Computed values

Formula	Symmetry	System	Theory	Result	observed
Cu3Si	P63/mmc	-	DFT (r2SCAN)	enthalpy of formation -0.05 eV atom⁻¹	Cu3Si (phase not stated): formation enthalpy = -13.6 kJ/mol
monoclinic Hg2WO4	#14	-	DFT (r2SCAN)	calculated Kane energy parameter of the lowest vertical band-to-band transition 0.00 eV	-
(0 0 1)-oriented tetragonal NiPtAl2Si2 surface	#115	NSP calculation	DFT (r2SCAN)	surface energy γ 1.81 J/m²	-
(0 1 0)-oriented orthorhombic K2Cu3Se3 surface	#36	-	r2SCAN+rVV10	surface energy γ 0.31 J/m²	-
Ca2CuTaO6	P21/c	-	r2SCAN+U	net magnetization 0.00 μ_B/atom	-
LiMgPtAuSb2	Pmm2	-	r2SCAN+rVV10	enthalpy of formation -0.60 eV atom⁻¹	-
orthorhombic SrLu2O4	#63	-	DFT (r2SCAN)	D_calc 8.45 g/cm3; ΔE vs. competing phases 33 meV per atom; cohesion energy 6.72 eV atom⁻¹	-
hexagonal Ba6PtGeBi	#174	-	DFT (r2SCAN)	average volume per atom 38.9 Å3/atom	-
Sn2P2S6	R-3	-	HSE06+D3	calculated electronic band gap 2.02 eV	-
trigonal W4B4Se11S	#164	-	r2SCAN+rVV10	calculated electronic band gap 1.31 eV	-
tetragonal BaIn2SnTe4	#114	-	r2SCAN+rVV10	enthalpy of formation -0.69 eV atom⁻¹	-
triclinic Hf3Zr4GeO16	#1	-	hybrid DFT (HSE06)	enthalpy of formation -3.34 eV atom⁻¹	-
hexagonal LiPdGe	#194	spin-orbit: if heavy	anisotropic Eliashberg theory in r2SCAN	anisotropic Eliashberg T_c (r2SCAN, with any spin-orbit correction) 4.6 K	-
trigonal Sc4SbSeBr4	#164	-	DFT (r2SCAN)	bulk modulus B 21 GPa	-
orthorhombic LiTiO(PO4)	-	-	HSE06, on the structure from r2SCAN	electronic contribution to the relative permittivity at the HSE06 level 3.36	-
rhombohedral ZrSn2Se4	#166	-	r2SCAN+rVV10	D_calc 5.52 g/cm3; ΔE vs. competing phases 62 meV per atom; cohesion energy 4.27 eV atom⁻¹; DOS at the Fermi level 0.20 per eV per atom	-
orthorhombic YSnGe	#63	-	rev-vdW-DF2	calculated electronic band gap 0.00 eV	-
tetragonal Ta9VO25	#82	-	hybrid DFT (HSE06)	calculated electronic band gap 4.11 eV	-
rhombohedral GaF3	#167	-	hybrid DFT (HSE06)	calculated electronic band gap 7.75 eV	band gap = 9.8 eV
monoclinic Li2ZrWN4	#7	-	DFT (r2SCAN)	enthalpy of formation -1.12 eV atom⁻¹	-
triclinic CdMo3Se4	#2	-	DFT (r2SCAN)	enthalpy of formation -0.56 eV atom⁻¹	-
Y2MnO5	C2/m	(310) surface	DFT (PBEsol)	surface energy γ 1.33 J/m²	-
Y3InB	Pm-3m	no spin	DFT (r2SCAN)	calculated electronic band gap 0.00 eV	-
triclinic Hg9Sc2Ge4F24	#2	-	r2SCAN+D4	calculated electronic band gap 0.00 eV	-